First-principles data

| crystal | symmetry | case | method | remark | result |
|---|---|---|---|---|---|
| Si2Cl6 adsorbed on TiN(111), with a full layer of NH in the places of the next N | - | coverage 1.08 per nm², intact | r²SCAN+rVV10 | an idealized termination | minimum nonbonded Cl(ads)···H(surf) distance 2.75 Å; largest adsorption-induced change in Si-Si bond length 0.026 Å; largest-magnitude change in Si-Cl bond length on adsorption (signed) 0.003 Å |
| splitting of a free InOI molecule into neutral InI and O fragments | - | - | CCSD(T)//ωB97X-D3(BJ) | not checked against measurements | bond dissociation energy D_0 2.41 eV |
| Co | Fm$\bar{3}$m, #225 | unsupported (111) film with a thickness of 0.4 nm, made, 2 atomic layers | r²SCAN on rescaled PBEsol geometries | this method missed its lab check on elements' work functions | work function Φ 4.95 eV |
| wet-etch step in which aqueous OH⁻ and N(CH$_3$)$_4$⁺ together break the Ge-Si bond of the SiGe model Ge(SiH$_3$)(OH)$_2$-SiH$_3$ | - | 3 further explicit waters, etchant at 1 mol/L, its parts already together, associative path | LC-ωPBE-D3(BJ)/SMD//B3LYP-D4 | this method missed its lab check; ωB97M-V's barriers for Ge and SiGe are far above those from measured etch rates | maximum Gibbs energy rise from the reactants or any minimum to a later transition state at 25 °C 78.8 kJ mol⁻¹; log10 of the Eyring rate constant per bond (s⁻¹) at 25 °C and 1 M preassociated etchant -1.0 |
| TiO$_2$(101) (anatase, initially bare) after HCl adsorption to a surface coverage of 5.2 per square nanometer | - | reaction HCl(g) → HCl(surface, split or whole), 1.16 nm² cell | RPBE//r²SCAN+rVV10 | not checked against measurements | mean reaction energy between zero coverage and this coverage -0.49 eV; average reaction energy from 3.4 per nm² to this coverage -0.54 eV |
| interstitial N inside the layer of free-standing monolayer MoSi$_2$N$_4$ | - | - | r²SCAN+rVV10 | the same atoms are lower as another defect; not checked against measurements | uncharged-defect formation energy (μ from N$_2$ gas) 5.87 eV |
| 3C-SiC | F-43m | vacancy of C next to interstitial H, 3C polytype, charge 0, spin 1/2, about C2v symmetry, nucleus: Si with 4 C at 1.87 to 1.89 Å, 3.0 Å from the atom with the most spin, mean of 4 alike | DD-PBE0 on HSE06 geometries | the isotropic part lacks core polarization | Fermi-contact hyperfine coupling a for silicon-29 -14.8 MHz; anisotropic ²⁹Si hyperfine constant b (A∥ = a + 2b) -1.23 MHz |
| isolated neutral As–Ta atom pair | - | lowest electronic state found, spin-unrestricted | scalar-relativistic ωB97M-V | unlike r2SCAN's | net number of unpaired electrons at 1 Å 0.00; net number of unpaired electrons at 1.3 Å 2; net number of unpaired electrons at 1.5 Å 2; net number of unpaired electrons at 2.2 Å 0.00 |
| ilmenite AgBiO$_3$ | - | r2SCAN structure | PBEsol | - | ρ₀λ product along a (constant mean free path approximation) 143 ×10⁻¹⁶ Ω m²; (ρ₀λ)_c, constant mean free path 113 ×10⁻¹⁶ Ω m²; resistivity-mean free path product ρλ in the constant-λ approximation (from the orientationally averaged conductivity) 132 ×10⁻¹⁶ Ω m² |
| non-crystalline In-Zn oxide of metal composition In:Zn = 2:1 | - | Zn atom (bonded to 5 O; 3.29 Å from the defect) at an O vacancy holding one H (charge +1; as H on metal; the missing O was bonded to 2 In and 2 Zn; nearest metals In at 2.1 Å, Zn at 2.2 Å, Zn at 2.6 Å, In at 2.6 Å and Zn at 3.3 Å) | r²SCAN | such values missed their lab check; a learned potential made the glass | C_Q(⁶⁷Zn) 18.5 MHz; EFG asymmetry parameter η 0.57 |
| diamond cubic Si | - | Mn$_{\mathrm{i}}$ defect, charge 0, spin 3/2, about C3v symmetry, nucleus: Si with 4 Si at 2.35 to 2.36 Å, 4.5 Å from the atom with the most spin, mean of 6 alike | DD-PBE0 on HSE06 geometries | the isotropic part lacks core polarization | Fermi-contact hyperfine coupling a for silicon-29 3.07 MHz; anisotropic ²⁹Si hyperfine constant b (A∥ = a + 2b) -0.26 MHz |
| non-crystalline In-Ga oxide of metal composition In:Ga = 3:1 | - | O vacancy (charge +1; the missing O was bonded to 3 In and 1 Ga; nearest metals Ga at 1.7 Å, In at 1.9 Å, In at 2.4 Å, In at 3.2 Å and Ga at 3.4 Å) | HSE06 on r²SCAN geometries | not checked against measurements; a learned potential made the glass; it may ionize in a larger cell; this form is never the stable one in HSE06 | RMS field spread σ$_B$ of the whole In, Ga and H EPR hyperfine pattern about its center of gravity 318.7 mT; standard deviation σ of the entire In, Ga and H hyperfine pattern in ESR after removing the nucleus with the largest contribution 45.3 mT; participation ratio P of the spin distribution (~180-atom cell, whole cell = 1) 0.049 |
| c-In$_2$O$_3$ | - | Ni$_{\mathrm{In}}$ defect, on the In site with 6 O neighbours at a mean 2.18 Å, net spin 0 μB at charge +1 and 1 μB at charge 0 | HISS | a lower electronic state was found; such barriers missed their lab check, and real ones can be far lower | Marcus electron-capture barrier, q = +1 0.27 eV |
| a-Al$_2$O$_3$ | - | reaction Al-O + H2S → Al-SH + H-O of one molecule with one Al-O bond, at one 1.88 Å bond picked for a low transition state and for a low product, with the attacked Al bonded to 5 O, and the leaving O to 3 Al at angles of 94° and 131° to the bond, with the molecule beside it, before it reacts | r²SCAN+rVV10 | a learned potential made the glass; other bonds change too | Bader charge on Al at the site of attack 2.51 e; q$_{Bader}$(leaving O) -1.67 e; Bader charge of the molecule-derived S -0.08 e; AIM charge on the hydrogen atom being transferred 0.00 e |
| monoclinic HfO2 | P21/c | interstitial Co, charge 0, spin 1/2, about C1 symmetry, nucleus: Hf with 7 O at 2.06 to 2.28 Å and 1 Co at 2.71 Å, 2.71 Å from the atom with the most spin | HSE06 | hardly checked against measurements for such a metal; the orbital term is left out, and may be large; the isotropic part lacks core polarization | A$_{iso}$(¹⁷⁷Hf) -5.00 MHz; dipolar ¹⁷⁷Hf hyperfine coupling constant T (A∥ = a$_{iso}$ + 2T) -4.45 MHz |
| gas-phase dissociative ionization e⁻ + SiMeI2 → SiMeI⁺ + I + 2 e⁻ | - | - | r²SCAN-D4//ωB97X-D3(BJ) | not checked against measurements | 0 K thermochemical threshold energy 10.24 eV |
| dissociation of adsorbed SiCl into adsorbed Cl and Si on Si-terminated tetragonal MoSi$_2$(112) | - | - | harmonic transition-state theory on rev-vdW-DF2 | this method missed its lab check on barriers; the saddle has no imaginary mode on a rigid slab; the saddle is mainly another motion than the bond's breaking | log₁₀(k_−1/s⁻¹), reverse step, per site with θ = 1 for each reacting adsorbate, T = 300 °C 4.7 |
| LaAuIn | P$\bar{6}$2m, #189 | r2SCAN structure | PBEsol | - | areal ballistic conductance for transport normal to the (0001) plane 0.378 ×10¹⁵ S/m²; areal ballistic conductance for transport normal to the (10$\bar{1}$0) plane 0.201 ×10¹⁵ S/m²; areal ballistic conductance for transport normal to the (11$\bar{2}$0) plane 0.200 ×10¹⁵ S/m²; areal ballistic conductance for transport normal to the (10$\bar{1}$1) plane 0.348 ×10¹⁵ S/m² |
| the aqueous cleavage of the Si-N bond of Si(NH2)2-NH in the ring Si(NH2)2NH(SiH2NH)2 (a cluster model of silicon nitride) by H3PO4 | - | 3 further explicit waters, etchant at 1 mol/L, associative path | ωB97M-V/SMD//B3LYP-D4 | this method missed its lab check; the change with temperature is unreliable; ωB97M-V's Si-N barriers are far below those from measured etch rates | maximum Gibbs energy rise from the reactants or any minimum to a later transition state at 80 °C 18.2 kJ mol⁻¹; decadic logarithm of the Eyring–Polanyi rate per bond in s⁻¹ at 80 °C with etchant at 1 mol dm⁻³ 10.2; maximum Gibbs energy rise from the reactants or any minimum to a later transition state at 160 °C 35.1 kJ mol⁻¹; decadic logarithm of the Eyring–Polanyi rate per bond in s⁻¹ at 160 °C with etchant at 1 mol dm⁻³ 8.7 |
| tetragonal rutile SnO$_2$ | - | O$_{\mathrm{i}}$ defect, charge 0, atom: O with 3 Sn at 2.05 to 2.10 Å and 1 O at 2.56 Å, 2.6 Å from the defect | r²SCAN ΔSCF | such values missed their lab check | O 1s XPS chemical shift relative to the defect-free host -0.19 eV; O 1s initial-state CLS vs. defect-free bulk -0.16 eV; final-state term of the O 1s CLS (referenced to the defect-free bulk) -0.03 eV |
| gaseous InH(OH)2 | - | name: hydridodihydroxoindium | ωB97X-D3(BJ) | - | Hirshfeld charge on In 0.70 e; Hirshfeld partial charge on the terminal hydrogen bound to the central indium -0.10 e; lowest Hirshfeld group charge among the hydroxyl ligands -0.30 e; highest net Hirshfeld charge of any hydroxido ligand -0.29 e |
| CaNiIn$_2$ | Cmcm, #63 | r2SCAN structure, axes a < c < b | r²SCAN + Boltzmann transport with a constant mean free path | this method missed its lab check; a component's sign depends on the scattering that is assumed; the bands' parts of the mean Hall coefficient nearly cancel, so unequal scattering could change even its sign | ordinary R$_H$ (B ∥ a, B → 0, 295 K) -0.269 ×10⁻¹⁰ m³/C; ordinary low-field Hall coefficient R$_H$ for B ∥ b at 295 K (negative for electrons) 3.52 ×10⁻¹⁰ m³/C; ordinary weak-field Hall coefficient at 295 K with the field along the c axis (negative for electron-like carriers) -1.60 ×10⁻¹⁰ m³/C; directionally averaged low-field Hall coefficient R$_0$ at T = 295 K 0.552 ×10⁻¹⁰ m³/C |
| t-Hf$_{0.5}$Zr$_{0.5}$O$_2$:Nd (P42/nmc) with 12.5% Nd on the cation sublattice and 3.12% charge-compensating V_O on the O sublattice | - | stress-free, one quasi-random Hf14Zr14Nd4O62 cell | r²SCAN+rVV10 | this method missed its lab check | energy relative to the polar orthorhombic Pca2_1 phase -19.2 meV per formula unit |
| NiAl(110) (clean surface) | - | Xe atom (no bond to the surface) of reacted XeF2 (split into Xe (with no bond to the surface) and 2 × F (on Al)), coverage 1.08 per nm² | r²SCAN ΔSCF on r²SCAN+rVV10 geometries | its lab check passed, but had no case like this; other products may be lower; the hole is probably overscreened in this small cell | Xe 3d5/2 binding energy (referenced to the Fermi level, calibrated to one measured line) 670.30 eV |
| MnCl2(10-14) | - | reaction Mn* + 2 Cl* + NH3(g) → Mn vacancy + MnCl2(NH3)(g) at a top Mn atom (originally bonded to 5 Cl), 1.58 nm² cell | r²SCAN+rVV10 | not checked against measurements | overall energy of reaction per atom etched 1.73 eV |
| gaseous c-C5H10 | - | name: cyclopentane | CCSD(T)//ωB97X-D3(BJ) | - | IE_v 11.42 eV; adiabatic IP 10.26 eV |
| TiB | Pnma, #62 | - | LAK | not checked against measurements | ρ₀λ product along a (constant mean free path approximation) 18.3 ×10⁻¹⁶ Ω m²; product of bulk resistivity and electron mean free path for current along b, with constant mean free path 6.04 ×10⁻¹⁶ Ω m²; (ρ₀λ)_c, constant mean free path 15.5 ×10⁻¹⁶ Ω m²; (ρ₀λ)_avg, average over transport directions, constant mean free path 10.5 ×10⁻¹⁶ Ω m² |
| isolated neutral Ca–Ga atom pair | - | lowest electronic state found, relative to the separate atoms | scalar-relativistic Hartree-Fock | not checked against measurements | potential energy of interaction with the atoms 0.5 Å apart 1151.6 eV; potential energy of interaction with the atoms 0.6 Å apart 616.0 eV; potential energy of interaction with the atoms 0.7 Å apart 360.4 eV; potential energy of interaction with the atoms 0.8 Å apart 227.8 eV; potential energy of interaction with the atoms 0.9 Å apart 151.1 eV; potential energy of interaction with the atoms 1 Å apart 102.5 eV |
| the gas-phase dissociative ionization e⁻ + WFCl5 → WCl5⁺ + F + 2 e⁻ | - | - | r²SCAN-D4//ωB97X-D3(BJ) | not checked against measurements | 0 K thermochemical threshold energy 12.48 eV |
| Cl_Cu in Cu(100) (site depth 1.8 Å) | - | - | r²SCAN+rVV10 on rescaled rev-vdW-DF2 geometries | the same calculation in rev-vdW-DF2 missed its lab check on pure metals; metastable, as the impurity lies over 1 eV lower away from the site | formation energy of substitutional Cl on the Cu site relative to HCl(g) − 1/2 H$_2$(g) and Cu(s) 2.47 eV; energy of segregation from the corresponding site 5.4 Å deep to this site (negative if favorable) 0.09 eV |
| a-In–Ga–Zn–O with cation ratio In:Ga:Zn = 2:3:1 | - | O atom (bonded to 3 In; 3.03 Å from the defect) at an O vacancy holding two H (charge 0; as two H on metals; the missing O was bonded to 2 In, 1 Ga and 1 Zn; nearest metals In at 1.8 Å, Ga at 2.1 Å, Zn at 2.4 Å, In at 2.4 Å and In at 3.4 Å) | r²SCAN | not checked against measurements; a learned potential made the glass; with the core hole its sign may differ | initial-state chemical shift of the O 1s binding energy from its mean in the defect-free film -0.11 eV; O 1s BE shift (initial state only, same atom, defective minus pristine) 0.28 eV |
| densified a-SiO$_2$ | - | one Xe atom | transition-state theory on PBE0-D3(BJ) on r²SCAN+rVV10 geometries | not checked against measurements; the glass is a bond-switching model; uncertain by an order of magnitude or more; a real film may be far more permeable | log₁₀[P/(mol m⁻¹ s⁻¹ Pa⁻¹)] for the dilute gas at 25 °C, 5-cell median -89.8; log₁₀[P/(mol m⁻¹ s⁻¹ Pa⁻¹)] for the dilute gas at 200 °C, 5-cell median -62.0; log₁₀[P/(mol m⁻¹ s⁻¹ Pa⁻¹)] for the dilute gas at 400 °C, 5-cell median -47.9; log₁₀[P/(mol m⁻¹ s⁻¹ Pa⁻¹)] for the dilute gas at 900 °C, 5-cell median -33.7 |